Calculated properties

Crystal, Symmetry, Method, Magnetic moment [μ_B/atom]
ReTe2, #2, r2SCAN+rVV10, 0.0